Simulation summary

Crystal, Symmetry, System, Theory, Remark, Result
amorphous InGaZnO_x (In/Ga/Zn molar ratio 2/1/3), -, "In atom (bonded to 6 O at 2.06 to 2.54 Å), defect-free, quenched sample 3", r²SCAN, "such values missed their lab check, which had only other elements; a learned potential made the glass", quadrupole coupling C_Q of ¹¹⁵In 349 MHz; field-gradient asymmetry η 0.47
amorphous InGaZnO_x (In/Ga/Zn molar ratio 2/3/1), -, "Ga atom (neighbours O at 1.87, 1.87, 1.97 and 2.01 Å; H at 1.69 Å; nearest metal Ga at 3.19 Å; 1.69 Å from the defect) at an O vacancy with one H 4.2 Å away (charge -1; as H on metal; the missing O was bonded to 2 In and 2 Ga; the metals nearest to the vacant site are In at 1.6 Å, Zn at 1.8 Å, Ga at 1.9 Å, Ga at 3.1 Å and Ga at 3.6 Å)", LAK on r2SCAN geometries, "such values missed their lab check; a learned potential made the glass; it may ionize in a larger cell; metals trap two of the electrons, and in HSE06 such forms are almost never as stable as charge +1", quadrupole coupling C_Q of ⁷¹Ga -7.8 MHz; field-gradient asymmetry η 0.37
orthorhombic TiSi, Pnma, Pt substitutional on Ti, r²SCAN, not checked against measurements, solution energy (against bulk Pt and bulk Ti) 2.00 eV
"N_O substitutional defect near the SiO2/GaN interface, polar-face model", -, "1.3 Å into the amorphous SiO2 from interface 1, the Ga face, (0001), of GaN against SiO2, at a site bonded to 1 Ga + 1 Si", TASK, one site in one model; shallow levels aren't counted; includes a wider rearrangement of the stack, stable charge with the Fermi level at the VBM of GaN 3 e; stable charge with the Fermi level at the CBM of GaN -1 e
diamond-cubic Ge, Fd-3m, "N on Ge's site next to a vacancy of Ge, at the measured lattice, charge -2, spin 1/2, about Cs symmetry, nucleus: Ge with 4 Ge at 2.45 to 2.49 Å, 4.33 Å from the atom with the most spin, mean of 2 alike", DD-PBE0 on HSE06 geometries, probably depends on the cell's size; sensitive to the k-mesh, net spin on the atom (in its Voronoi cell) 0.034 electrons
isolated-molecule (gas-phase) reaction Al(N(CH3)2)3 + CH3SH → Al(N(CH3)2)2(CH3S) + HN(CH3)2, -, -, PW6B95-D3(BJ)//ωB97X-D3(BJ), -, reaction enthalpy at 298 K -19.1 kJ/mol
adsorbed SiBr3 on the Mo–Si-terminated t-MoSi2(110) surface (t = tetragonal), -, -, rev-vdW-DF2, -, net Bader charge on the adsorbate -0.60 e; work function change on adsorption (one adsorbate per 1.25 nm²) 0.47 eV; highest harmonic wavenumber of the adsorbate 425 cm-1
decomposition of surface-bound SiHOC(CH3)(CHC(CH3)(O)) to adsorbed acetylacetonate and adsorbed SiH on iridium (100), -, acac: acetylacetonate, harmonic transition-state theory on optB88-vdW//rev-vdW-DF2, the same calculation in rev-vdW-DF2 missed its lab check on barriers, "log10 of the forward rate constant in s⁻¹ (200 °C) 9.5; log10 of the forward rate constant in s⁻¹ (300 °C) 10.1; log10 of the forward rate constant in s⁻¹ (400 °C) 10.5; log10 of the backward rate constant in s⁻¹ (300 °C, per site at unit coverages) 6.0"
amorphous InGaZnO_x (In/Ga/Zn molar ratio 1/4/1), -, "O atom (bonded to 1 In, 1 Ga and 1 Zn; 3.13 Å from the defect) at an O vacancy holding two H (charge +2; as one H on metal and a hydroxyl; the missing O was bonded to 3 Ga; nearest metals Ga at 1.5 Å, Zn at 2.9 Å, Ga at 3.0 Å, Ga at 3.0 Å and Ga at 3.0 Å)", LAK on r2SCAN geometries, such values missed their lab check; a learned potential made the glass; includes a lasting rearrangement of the glass, quadrupole coupling C_Q of ¹⁷O 5.06 MHz
gaseous SiCpMe, -, name: (cyclopentadienyl)(methyl)silicon, G0W0@ωB97X-D3(BJ)//ωB97X-D3(BJ), -, "binding energy of occupied level 1 (counted from the highest, with levels of like energy grouped) 8.2 eV; binding energy of occupied level 2 (counted from the highest, with levels of like energy grouped) 8.9 eV; binding energy of occupied level 3 (counted from the highest, with levels of like energy grouped) 9.2 eV; binding energy of occupied level 4 (counted from the highest, with levels of like energy grouped) 12.2 eV; binding energy of occupied level 5 (counted from the highest, with levels of like energy grouped) 13.3 eV; binding energy of occupied level 6 (counted from the highest, with levels of like energy grouped) 13.8 eV"
elementary step CH3C(CH2)NCCH3* → CH3CNC(CH2)CH2* + H* on the Al/Cu-terminated θ-CuAl2(101) surface, -, -, rev-vdW-DF2, -, C-H distance in the transition state (breaking bond) 1.62 Å; magnitude of the transition state's imaginary frequency (rigid slab) 1076 cm-1; net Bader charge on the adsorbate in the transition state -1.89 e; zero-point correction to the forward barrier -0.20 eV
(001)-oriented polar orthorhombic Hf0.5Zr0.5O2 (space group Pca2_1) between short-circuited (110)-oriented molybdenum electrodes, -, "8 cation planes thick, ordered alloy, bcc Mo strained to fit the film, single domain, polarization counted from cubic fluorite, with Si in place of all the outermost cations at its top interface, polarized away from the top interface", PBEsol on r2SCAN+rVV10 geometries, not checked against measurements, shift of the top interface's electron barrier from the stoichiometric interface's 0.12 eV
a-GaZnO (Ga:Zn = 1:2), -, "Zn atom (bonded to 4 O; 4.00 Å from the defect) at an O vacancy (charge 0; the missing O was bonded to 1 Ga and 2 Zn; nearest metals Zn at 1.3 Å, Ga at 1.6 Å, Zn at 1.7 Å, Zn at 3.4 Å and Ga at 3.5 Å)", HSE06 on r2SCAN geometries, such values missed their lab check; a learned potential made the glass, quadrupole coupling C_Q of ⁶⁷Zn -23.7 MHz
wet-etch step in which aqueous F⁻ breaks the Mo-O bond of the MoO3 cluster model MoO2(OH)-OMoO2OH, -, "6 further explicit waters, etchant at 1 mol/L, a path on which the metal first binds the new group", PBE0-D3(BJ)/SMD//B3LYP-D4, "this method missed its lab check; the change with temperature is unreliable; rough, as its top isn't a saddle; the metal has fewer neighbors than in many solids, so may react far more easily than its film; the metal may hold too few waters; ωB97M-V's barriers on metals are below measured ones; forms with a further bridge, which can be much lower, were left out", "log10 of the Eyring rate per bond in s⁻¹ (80 °C, 1 mol/L of etchant) 8.3"
ZrSiO4, I41/amd, "F on O's site, charge 0, spin 1/2, about Cs symmetry, nucleus: Zr with 7 O at 2.06 to 2.28 Å and 1 F at 2.28 Å, 3.91 Å from the atom with the most spin", r2SCAN on HSE06 geometries, "hardly checked against measurements for such a metal; this charge is never the stable one; much of the isotropic part may be the PAW potential's error; the isotropic part is numerically unsure by about 3 MHz; the orbital term is left out, and may be large; the isotropic part lacks core polarization; in a test radical the isotropic part was over 25% off the all-electron value", isotropic ⁹¹Zr hyperfine coupling a 9.66 MHz
regular Si-O bond near the interface of SiO2 on Si0.75Ge0.25(001) strained to Si, -, "0.8 Å into the amorphous SiO2 from interface 1, total charge 0, reaction: Si-O + HF → Si-F + H-O", r2SCAN+rVV10 + transition-state theory with a kT/h prefactor, one path at one site in one model; not checked against measurements, log10 of the zero-point-corrected forward rate per second (at 125 °C) -8.1; log10 of the zero-point-corrected forward rate per second (at 400 °C) 0.7; log10 of the zero-point-corrected reverse rate per second (at 125 °C) 8.9; log10 of the zero-point-corrected reverse rate per second (at 400 °C) 10.8
zincblende BP, F-43m, "Al interstitial defect, charge +2, 1 unpaired electron, no free-carrier scattering, 1e20 defects/cm³, 300 K, relaxation-time approximation", HSE06 (partly with r2SCAN force constants) + T-matrix and Boltzmann transport, "the same calculation in r2SCAN missed its lab check on dopants that give free carriers; leaves out scattering by the defect's spin or reorientation; from a small supercell, whose images affect the defect strongly; the force constants are rough", phonon frequency (below which 50% of the heat is carried) 3.6 THz; phonon mean free path (below which 50% of the heat is carried) 1000 nm
alpha-quartz SiO2, P3221, "F on O's site next to S on O's site, net spin 1 μB at charge 0 and 0 μB at charge -1, in a metastable form at charge -1", HISS, one charge is never the lowest (negative U); such values missed their lab check, "relaxation energy (charge 0, from the geometry of charge -1) 2.82 eV; relaxation energy (charge -1, from the geometry of charge 0) 1.78 eV"
adsorbed SiHCl3 on Si-terminated NbSi2(10-12) carrying 16.9 pre-adsorbed Nb per nm², -, 1.53 nm² cell, r2SCAN+rVV10//rev-vdW-DF2, the same calculation in rev-vdW-DF2 missed its lab check on clean surfaces; the surface itself rearranges; the layer rearranges into a lower form than its reference; an adsorbed state may be short-lived; it may split as it lands; the layer is metastable, adsorption energy (negative if bound) -1.08 eV
transition state for the gas-phase protolysis reaction MoCl3F2 + HF → MoCl2F3 + HCl, -, doublet path, ωB97X-D3(BJ), -, H-Cl distance (forming bond) 1.46 Å; H-Cl Mayer bond order (forming bond) 0.61
subsurface F interstitial in Ti5Si3(0001) (Si/Ti termination), -, "the most weakly bound atom of an adsorbed layer of 10.4 F atoms/nm² (5 per cell), with the others left on the surface, most stable site up to 2.15 Å deep", BEEF-vdW on rescaled rev-vdW-DF2 geometries, "the same calculation in rev-vdW-DF2 missed its lab check on pure metals; reference state: metastable, as a structure with one of the layer's atoms under the surface lies lower", energy relative to F on the surface -1.26 eV
bare monoclinic-phase ZrO2 (-111) substrate, -, "C atom (bonded to H, 2 C and Co; one of 5 alike) of intact adsorbed CoCp(CO)2, coverage 0.75 per nm²", r2SCAN on r2SCAN+rVV10 geometries, "less sure, as electrons probably drifted into a level that the hole pulls down", "Bader charge of C (with the core hole, counting its charge) -1.23 e; adsorbate's gain of Bader electrons with the core hole (which overstates the charge transfer) 0.21"
wurtzite GaN, -, "Li substitutional on Ga, neutral, 2 unpaired electrons, averaged over directions", r2SCAN + T-matrix and Boltzmann transport, "this method missed its lab check; leaves out scattering by the defect's spin or reorientation; the change in the bonds probably reaches beyond the atoms calculated; rough, as it's largely extrapolated to long waves; sensitive to a small gap between the defect's levels", lattice thermal conductivity at 300 K (1e21 defects/cm³) 28.1 W/(m K)
amorphous InGaZnO_x (In/Ga/Zn molar ratio 1/3/6), -, "Zn atom (bonded to 4 O; 3.42 Å from the defect) at interstitial H (charge -1; as a hydroxyl; nearest metals Zn at 2.5 Å, Ga at 2.5 Å, Zn at 2.5 Å, Ga at 2.7 Å and Zn at 3.0 Å)", r²SCAN, "not checked against measurements; a learned potential made the glass; metals trap two of the electrons, and in HSE06 such forms are almost never as stable as charge +1; includes a lasting rearrangement of the glass; without the cell's charged background, about 0.2 eV higher per unit of positive charge; with the core hole its sign may differ", initial-state Zn 1s binding-energy shift (relative to its element's mean in the defect-free film) 0.32 eV; initial-state Zn 1s binding-energy shift (relative to the same atom without the defect) 0.03 eV
Ru, P63/mmc, "cleavage through a sheet of Co on Ru sites in the (0001) plane, 5.26 Co per nm² or 1 per 3 primitive cells of the plane, neutral cell, cut between atomic planes 2.13 Å apart", r²SCAN, not checked against measurements, change in the rigid work of separation per Co atom (from the pure crystal's) -0.47 eV; peak traction (in rigid separation) 37.1 GPa; relative change in the peak traction (from the pure crystal's) -6.3 %
bare (111)-oriented palladium surface, -, "C atom (in C5MoO5; bonded to O, and to 3 Pd of the surface) of reacted Mo(CO)6 (split into C5MoO5 (on Pd) and CO (on Pd)), coverage 0.95 per nm²", PBEsol ΔSCF on r2SCAN+rVV10 geometries, "its lab check passed, but had no case like this; other products may be lower", "core-level C 1s binding energy (from the Fermi level, calibrated to one measured line) 285.75 eV"
H–Si(100)(2×1) with one Si–H bond per dimer atom, -, "gain peak (mostly the Si-H stretch of SiH bonded to three Si) in the infrared difference spectrum (after less before, reacting groups only, field normal to the surface, 20 cm-1 line width) of the step Si-H* + MoOCl4 → Si-MoOCl3* + HCl, 1.2 nm² cell", r2SCAN+rVV10, the product may have lower forms, harmonic wavenumber 2190 cm-1
m-HfO2, -, "defect pair of an Al substitutional on Hf and a Ta substitutional on Hf, charge +1, spin 1/2, about C1 symmetry, nucleus: Hf with 7 O at 2.03 to 2.28 Å, 2.28 Å from the atom with the most spin", DD-PBE0 on HSE06 geometries, "a lower, rearranged state exists", net spin on the atom (in its Voronoi cell) -0.011 electrons
gas-phase dissociative electron attachment e⁻ + ZrF4(NCMe) → ZrF3(NCMe) + F⁻, -, NCMe: acetonitrile, PBE0-D3(BJ)//ωB97X-D3(BJ), not checked against measurements, thermochemical threshold energy at 0 K 2.83 eV
bare (110)-oriented tantalum surface, -, "C atom (in CH3; bonded to 3 H, and to 3 Ta of the surface; one of 2 alike) of reacted GaMe3 (split into CH3Ga (on Ta) and 2 × CH3 (on Ta)), coverage 0.81 per nm²", r2SCAN on r2SCAN+rVV10 geometries, other products may be lower, "Bader charge of C (ground state) -0.73 e; Bader charge of C (with the core hole, counting its charge) -1.34 e; adsorbate's gain of Bader electrons with the core hole (which overstates the charge transfer) 0.59; range of the initial-state C 1s shifts over the like atoms (highest less lowest) 0.06 eV"
amorphous InGaZnO_x (In/Ga/Zn molar ratio 1/1/4), -, "Zn atom (with a share of the trapped electrons; neighbours O at 1.98, 1.98 and 2.16 Å; nearest metal Zn at 2.51 Å; 1.51 Å from the defect) at an O vacancy (charge 0; the missing O was bonded to 1 In and 3 Zn; nearest metals Zn at 1.5 Å, Zn at 1.6 Å, Zn at 1.6 Å, In at 2.4 Å and Zn at 3.6 Å)", r²SCAN, such values missed their lab check; a learned potential made the glass, quadrupole coupling C_Q of ⁶⁷Zn 25.7 MHz; field-gradient asymmetry η 0.78
"first transition structure for solution-phase (water) acid hydrolysis of the Si–N linkage of SiF3–NHSi(NH2)3, a silicon nitride cluster model, with H3O⁺", -, "3 further explicit waters, etchant at 1 mol/L, associative path; at this point: Si-O forms", B3LYP-D4/C-PCM, -, Si-N distance (bond to the leaving group) 1.671 Å; magnitude of the imaginary frequency 74 cm-1; Si-O distance (forming bond) 3.004 Å; angle between the forming bond and the bond to the leaving group 70 degrees